DFT results

With LDA, we obtain for a neutral titanium vacancy defect (site 2 of 2) in ordered Zr0.5Ti1.5N [Amm2] (24-atom cell, from the pure elements) (remark: doubtful: it includes the strain energy of another functional's geometry) a formation energy of 4.50 eV.

Calculations on a neutral calcium self-interstitial in SnIn2CaO6 [R3] (30-atom cell, from the pure elements) with GGA-PBEsol yield a formation energy of 0.14 eV.

Calculations on neutral interstitial xenon in MnRaTeO6 [P312] (27-atom cell, from the pure elements) with mBEEF (remark: doubtful: it includes the strain energy of another functional's geometry) yield a formation energy of 5.11 eV.

Calculations on a neutral palladium antisite on the titanium site (6-fold site) in PdTi10Sb5 [C2] (32-atom cell, from the pure elements) with PET-MAD-S 1.6 (machine-learned potential) yield a formation energy of 0.41 eV.

Calculations on a neutral Si vacancy in HfWSi [Pnma] (24-atom cell, from the pure elements) with MACE-MPA-0 (machine-learned potential) yield a formation energy of 3.52 eV.

With r2SCAN+rVV10, we obtain for a neutral selenium vacancy defect (next to 2 Mn and 1 Sn) in SnMnSe4 [C2/m] (36-atom cell, from the pure elements) a formation energy of 0.87 eV.

With PET-OMAD-S (machine-learned potential), we obtain for a neutral selenium vacancy defect (site 7 of 8) in PtSn2TiSe8 [P1] (24-atom cell, from the pure elements) (remark: doubtful: it includes the strain energy of another functional's geometry) a formation energy of 1.65 eV.

With PET-OMAD-S (machine-learned potential), we obtain for a neutral Si vacancy in Pt5AgSi [P4/mmm] (28-atom cell, from the pure elements) a formation energy of 3.90 eV.

With HSE, we obtain for a neutral P vacancy (site 6 of 7) in Ga8P7As [P3m1] (48-atom cell, from the pure elements) (remark: doubtful: it includes the strain energy of another functional's geometry) a formation energy of 3.99 eV.

With rev-vdW-DF2, we obtain for a neutral zirconium vacancy defect (15-fold site) in PdZr2Ge2 [C2/m] (30-atom cell, from the pure elements) (remark: doubtful: it includes the strain energy of another functional's geometry) a formation energy of 3.31 eV.

Calculations on a neutral copper vacancy defect in CuAg2SiS4 [I-4] (32-atom cell, from the pure elements) with r²SCAN yield a formation energy of 1.57 eV.

With WC, we obtain for a neutral zinc vacancy defect (4-fold site) in AlZn3Pt4Sr2 [P-4m2] (40-atom cell, from the pure elements) (remark: doubtful: it includes the strain energy of another functional's geometry) a formation energy of 1.77 eV.

Calculations on a neutral molybdenum vacancy defect in ordered NbW0.5Mo0.5 [P4/mmm] (32-atom cell, from the pure elements) with HSE (remark: doubtful: it includes the strain energy of another functional's geometry) yield a formation energy of 3.43 eV.

With r2SCAN+D3(BJ)-ATM, we obtain for a neutral calcium vacancy defect (6-fold site) in AgRh3Ca2O8 [R3m] (56-atom cell, from the pure elements) a formation energy of 7.47 eV.

Calculations on a neutral thallium antisite on the zinc site in ZnTlLiSe2 [C2/m] (30-atom cell, from the pure elements) with SOGGA (remark: doubtful: it includes the strain energy of another functional's geometry) yield a formation energy of 1.22 eV.

Calculations on a neutral sulfur vacancy defect (next to 1 Hg and 3 Zn) in Zn3Hg2CdS6 [P3m1] (48-atom cell, from the pure elements) with LDA (remark: doubtful: it includes the strain energy of another functional's geometry) yield a formation energy of 2.72 eV.

Calculations on a neutral tellurium vacancy defect in TiTe [I41md] (36-atom cell, Ti-rich) with HSE (remark: doubtful: it includes the strain energy of another functional's geometry) yield a formation energy of 2.70 eV.

With AM05, we obtain for a neutral In vacancy (next to 2 Cl and 4 I) in In4ClI3 [Cmmm] (32-atom cell, from the pure elements) (remark: doubtful: it includes the strain energy of another functional's geometry) a formation energy of 0.47 eV.

With r²SCAN, we obtain for a neutral europium antisite on the bismuth site in Bi2EuO4Br [P4/mmm] (32-atom cell, from the pure elements) (remark: doubtful: it includes the strain energy of another functional's geometry) a formation energy of -4.18 eV.

With HSE, we obtain for a neutral tellurium vacancy defect (site 3 of 7) in ordered W0.25Mo0.75S0.25Te1.75 [Cm] (24-atom cell, from the pure elements) (remark: doubtful: it includes the strain energy of another functional's geometry) a formation energy of 3.19 eV.

With GGA-PBEsol, we obtain for a neutral copper antisite on the zinc site in ZnCu3 [C2/m] (32-atom cell, Zn-rich) a formation energy of 0.42 eV.

With SOGGA, we obtain for neutral interstitial oxygen in Ag4PdSr [F-43m] (24-atom cell, from the pure elements) (remark: doubtful: it includes the strain energy of another functional's geometry) a formation energy of -1.70 eV.

Calculations on a neutral aluminum vacancy defect in AlMg2Ca3 [Cmmm] (36-atom cell, from the pure elements) with r2SCAN+D3(BJ)-ATM (remark: doubtful) yield a formation energy of 0.81 eV.

Calculations on a neutral indium vacancy defect in In3Y10Te3 [P-62m] (32-atom cell, from the pure elements) with r²SCAN yield a formation energy of 3.08 eV.